First-principles data

With harmonic transition-state theory on RPBE//rev-vdW-DF2, we obtain for the reaction Al(acac)I* → Al(acac)* + I* on Al-terminated NiAl(100) (acac: acetylacetonate) (remark: close to its periodic image, so may depend on the cell's size) a decadic logarithm of the forward rate coefficient in s⁻¹ at 200 °C of 6.1, a decadic logarithm of the forward rate coefficient in s⁻¹ at 300 °C of 7.3, a decadic logarithm of the forward rate coefficient in s⁻¹ at 400 °C of 8.2 and a log10 of the reverse reaction rate per site in s⁻¹ at unit coverages and 300 °C of 8.7.

Calculations on the reaction Ir(hfac)(CO)2* → Ir(CO)2* + hfac* on Ir(211) precovered with 7.7 NH per nm² (1.82 nm² cell, hfac: hexafluoroacetylacetonate) with harmonic transition-state theory on optB88-vdW//rev-vdW-DF2 (remark: the same calculation in rev-vdW-DF2 missed its lab check on clean surfaces' barriers; an adsorbed state may be short-lived; it may split as it lands; the barrier may be far too high, as the path may not begin at the reactant's lowest pose; DFT didn't follow the whole path; may be too fast, as any rise to the separated fragments isn't counted) yield a decadic logarithm of the forward rate coefficient in s⁻¹ at 200 °C of 7.8, a decadic logarithm of the forward rate coefficient in s⁻¹ at 300 °C of 8.9 and a decadic logarithm of the forward rate coefficient in s⁻¹ at 400 °C of 9.6.

With harmonic transition-state theory on r2SCAN+rVV10//rev-vdW-DF2, we obtain for HfCl4* + SiI3* → HfCl3* + SiClI3* on the Si-terminated HfSi(210) surface, Miller indices referred to axes b < c < a (remark: the same calculation in rev-vdW-DF2 missed its lab check on barriers; an adsorbate has partly split; close to its periodic image, so may depend on the cell's size; the barrier may be too low, as DFT didn't follow the whole path; a much lower path may exist) a log10 of the forward rate constant in s⁻¹ at 200 °C, per site at unit coverages of -6.6, a log10 of the forward rate constant in s⁻¹ at 300 °C, per site at unit coverages of -3.3 and a log10 of the forward rate constant in s⁻¹ at 400 °C, per site at unit coverages of -0.9.

With harmonic transition-state theory on r2SCAN+rVV10//rev-vdW-DF2, we obtain for CC(O)CHCO* → OCCHCO* + C* on Rh(100) (remark: the same calculation in rev-vdW-DF2 missed its lab check on barriers) a decadic logarithm of the forward rate coefficient in s⁻¹ at 200 °C of 5.3, a decadic logarithm of the forward rate coefficient in s⁻¹ at 300 °C of 6.8, a decadic logarithm of the forward rate coefficient in s⁻¹ at 400 °C of 7.9 and a log10 of the reverse reaction rate per site in s⁻¹ at unit coverages and 300 °C of 0.1.

With harmonic transition-state theory on r2SCAN+rVV10//rev-vdW-DF2, we obtain for detachment of the C(CH2)CHCHCHCH ring from Pt(cyclo[C(CH2)CHCHCHCH])(CH3)3* on Pt(111), with the ring and Pt(CH3)3 both remaining adsorbed (remark: the same calculation in rev-vdW-DF2 missed its lab check on barriers; an adsorbate's ring lies on the surface, and has nearly left its metal) a decadic logarithm of the forward rate coefficient in s⁻¹ at 200 °C of 12.3, a decadic logarithm of the forward rate coefficient in s⁻¹ at 300 °C of 12.4 and a decadic logarithm of the forward rate coefficient in s⁻¹ at 400 °C of 12.5.

With harmonic transition-state theory on optB88-vdW//rev-vdW-DF2, we obtain for the reaction MoH2Cp2* + O* → MoH2(Cp)* + cyclo[CH(O)CHCHCHCH]* on Mo(110) precovered with 11.4 O per nm² (slab area 1.75 × 10⁻¹⁴ cm² per cell) (remark: the same calculation in rev-vdW-DF2 missed its lab check on clean surfaces' barriers; an adsorbate's ring lies on the surface, and has nearly left its metal; the layer rearranges into a lower form than its reference; the layer has a lower arrangement that the search missed; the barrier may be far too high, as the path may not begin at the reactant's lowest pose; the barrier may be too low, as DFT didn't follow the whole path; DFT didn't follow the whole path; may be too fast, as any rise to the separated fragments isn't counted) a log10 of the forward rate constant in s⁻¹ at 200 °C, per site at unit coverages of -7.6, a log10 of the forward rate constant in s⁻¹ at 300 °C, per site at unit coverages of -3.9 and a log10 of the forward rate constant in s⁻¹ at 400 °C, per site at unit coverages of -1.4.

With harmonic transition-state theory on RPBE//rev-vdW-DF2, we obtain for decomposition of adsorbed SiBr2(CH3)2 to adsorbed SiBr2CH3 and adsorbed CH3 on the W(110) surface (remark: the path may rise further; only an estimate, as no saddle converged; further bonds break past the saddle; the reactant is unbound in this method, so this means little) a decadic logarithm of the forward rate coefficient in s⁻¹ at 200 °C of 4.8, a decadic logarithm of the forward rate coefficient in s⁻¹ at 300 °C of 6.1 and a decadic logarithm of the forward rate coefficient in s⁻¹ at 400 °C of 7.0.

With harmonic transition-state theory on r2SCAN+rVV10//rev-vdW-DF2, we obtain for the reaction NiCpN* → Ni(Cp)* + N* on Al-terminated Ni2Al3(10-11) (remark: the same calculation in rev-vdW-DF2 missed its lab check on barriers) a decadic logarithm of the forward rate coefficient in s⁻¹ at 200 °C of 7.8, a decadic logarithm of the forward rate coefficient in s⁻¹ at 300 °C of 8.7, a decadic logarithm of the forward rate coefficient in s⁻¹ at 400 °C of 9.3 and a log10 of the reverse reaction rate per site in s⁻¹ at unit coverages and 300 °C of -9.3.

With harmonic transition-state theory on optB88-vdW//rev-vdW-DF2, we obtain for the reaction cyclo[CCCCHCH]* → CCHCHCC* on Si/Ti-terminated Ti5Si3(0001) (remark: the same calculation in rev-vdW-DF2 missed its lab check on barriers; the program warned about an electronic state) a decadic logarithm of the forward rate coefficient in s⁻¹ at 200 °C of -0.2, a decadic logarithm of the forward rate coefficient in s⁻¹ at 300 °C of 2.2, a decadic logarithm of the forward rate coefficient in s⁻¹ at 400 °C of 3.8 and a log10 of the reverse rate constant in s⁻¹ at 300 °C of 8.5.

Calculations on the conversion of adsorbed Ru(acac)2(CO)2 into adsorbed Ru(acac)2(CO) plus adsorbed CO on Ru(10-15) covered beforehand with 5.9 O per nm² (1.69 nm² cell, acac: acetylacetonate) with harmonic transition-state theory on optB88-vdW//rev-vdW-DF2 (remark: the same calculation in rev-vdW-DF2 missed its lab check on clean surfaces' barriers; the layer rearranges into a higher form than its reference, and a lower one may exist; the search may have missed a lower arrangement of the layer; may be too fast, as any rise to the separated fragments isn't counted) yield a decadic logarithm of the forward rate coefficient in s⁻¹ at 200 °C of 12.6, a decadic logarithm of the forward rate coefficient in s⁻¹ at 300 °C of 12.7 and a decadic logarithm of the forward rate coefficient in s⁻¹ at 400 °C of 12.8.

With harmonic transition-state theory on r2SCAN+rVV10//rev-vdW-DF2, we obtain for RuH(PF3)2* → Ru(PF3)2* + H* on Al/Ru-terminated RuAl(110) (remark: the same calculation in rev-vdW-DF2 missed its lab check on barriers; the saddle has no imaginary mode on a rigid slab; the slab's lower magnetic state isn't used) a decadic logarithm of the forward rate coefficient in s⁻¹ at 200 °C of 12.6, a decadic logarithm of the forward rate coefficient in s⁻¹ at 300 °C of 12.6 and a decadic logarithm of the forward rate coefficient in s⁻¹ at 400 °C of 12.6.

Calculations on the reaction Al(N(CH3)2)I* → AlI* + N(CH3)2* on Al/Cu-terminated θ-CuAl2(101) with harmonic transition-state theory on r2SCAN+rVV10//rev-vdW-DF2 (remark: the same calculation in rev-vdW-DF2 missed its lab check on barriers) yield a decadic logarithm of the forward rate coefficient in s⁻¹ at 200 °C of 4.6, a decadic logarithm of the forward rate coefficient in s⁻¹ at 300 °C of 6.2, a decadic logarithm of the forward rate coefficient in s⁻¹ at 400 °C of 7.2 and a log10 of the reverse reaction rate per site in s⁻¹ at unit coverages and 300 °C of 6.6.

Calculations on the reaction Al(N(CH3)2)Cl* → Al(N(CH3)2)* + Cl* on Al-terminated D023-ZrAl3(110) with harmonic transition-state theory on optB88-vdW//rev-vdW-DF2 (remark: the same calculation in rev-vdW-DF2 missed its lab check on barriers) yield a decadic logarithm of the forward rate coefficient in s⁻¹ at 200 °C of 6.3, a decadic logarithm of the forward rate coefficient in s⁻¹ at 300 °C of 7.4, a decadic logarithm of the forward rate coefficient in s⁻¹ at 400 °C of 8.2 and a log10 of the reverse reaction rate per site in s⁻¹ at unit coverages and 300 °C of 11.6.

Calculations on the reaction CH3CHCH* → CH3CCH* + H* on Ni/Si-terminated NiSi(010) (axes b < a < c) with harmonic transition-state theory on RPBE//rev-vdW-DF2 yield a decadic logarithm of the forward rate coefficient in s⁻¹ at 200 °C of 6.7, a decadic logarithm of the forward rate coefficient in s⁻¹ at 300 °C of 7.8, a decadic logarithm of the forward rate coefficient in s⁻¹ at 400 °C of 8.6 and a log10 of the reverse reaction rate per site in s⁻¹ at unit coverages and 300 °C of 5.8.

Calculations on Hf(HI)NI2(ads) → HfNI2(ads) + HI(ads) on mixed-terminated (Hf/N) HfN(100) with harmonic transition-state theory on optB88-vdW//rev-vdW-DF2 (remark: the same calculation in rev-vdW-DF2 missed its lab check on barriers; freeing the products takes more than this barrier; a reactant or product has no intact minimum) yield a decadic logarithm of the forward rate coefficient in s⁻¹ at 200 °C of 10.9, a decadic logarithm of the forward rate coefficient in s⁻¹ at 300 °C of 11.2 and a decadic logarithm of the forward rate coefficient in s⁻¹ at 400 °C of 11.4.

With harmonic transition-state theory on RPBE//rev-vdW-DF2, we obtain for SiH3N(CH3)2* → N(CH3)2* + SiH3* on tetragonal MoSi2(112) (Si-terminated) with 19.4 Mo/nm² preadsorbed (slab area 1.24 × 10⁻¹⁴ cm² per cell) (remark: the surface itself rearranges; the layer rearranges into a lower form than its reference; an adsorbed state may be short-lived; it may split as it lands; the barrier may be too high, as the path starts above the reactants' lowest state; the layer rearranges into a higher form than its reference, and a lower one may exist; may be too fast, as any rise to the separated fragments isn't counted) a decadic logarithm of the forward rate coefficient in s⁻¹ at 200 °C of -3.2, a decadic logarithm of the forward rate coefficient in s⁻¹ at 300 °C of -0.4 and a decadic logarithm of the forward rate coefficient in s⁻¹ at 400 °C of 1.6.

With harmonic transition-state theory on r2SCAN+rVV10//rev-vdW-DF2, we obtain for the surface reaction SiF2N(CH3)2_ads → N(CH3)2_ads + SiF2_ads at the Co/Si-terminated (110) surface of CoSi2 (remark: the same calculation in rev-vdW-DF2 missed its lab check on barriers; the saddle has no imaginary mode on a rigid slab) a decadic logarithm of the forward rate coefficient in s⁻¹ at 200 °C of 5.1, a decadic logarithm of the forward rate coefficient in s⁻¹ at 300 °C of 6.5, a decadic logarithm of the forward rate coefficient in s⁻¹ at 400 °C of 7.6 and a log10 of the reverse reaction rate per site in s⁻¹ at unit coverages and 300 °C of 6.7.

Calculations on the reaction Al(acac)Cl* → AlCl* + acac* on Al/Cu-terminated η2-CuAl(001) (axes b < c < a) (acac: acetylacetonate) with harmonic transition-state theory on rev-vdW-DF2 (remark: this method missed its lab check on barriers) yield a decadic logarithm of the forward rate coefficient in s⁻¹ at 200 °C of -3.2, a decadic logarithm of the forward rate coefficient in s⁻¹ at 300 °C of 0.1, a decadic logarithm of the forward rate coefficient in s⁻¹ at 400 °C of 2.4 and a log10 of the reverse reaction rate per site in s⁻¹ at unit coverages and 300 °C of 8.2.

Calculations on the reaction Ti(CH3C(CH3)O)* → Ti* + CH3C(CH3)O* on Si/Ti-terminated C54-TiSi2(131) (axes a < b < c) with harmonic transition-state theory on rev-vdW-DF2 (remark: this method missed its lab check on barriers) yield a decadic logarithm of the forward rate coefficient in s⁻¹ at 200 °C of -1.5, a decadic logarithm of the forward rate coefficient in s⁻¹ at 300 °C of 1.0, a decadic logarithm of the forward rate coefficient in s⁻¹ at 400 °C of 2.7 and a log10 of the reverse reaction rate per site in s⁻¹ at unit coverages and 300 °C of 7.6.